Simulation summary

PBE gives VZr2CN2 in No. 107 (remark: doubtful) a DOS within ~0.2 eV of EF of 0.581 states/eV per atom, an orientationally averaged unscreened plasma frequency of 4.759 eV, an intraband plasma energy for polarisation parallel to the basal plane of 5.418 eV, a ħω_p,c of 3.037 eV, a directionally averaged resistivity–mean free path product of 9.201 10⁻¹⁶ Ω m² and a ρλ figure of merit for basal-plane transport of 7.296 10⁻¹⁶ Ω m².

PBE gives InLiO in No. 93 (under an applied pressure of 4 GPa) a DOS within ~0.4 eV of EF of 0.309 states/eV per atom.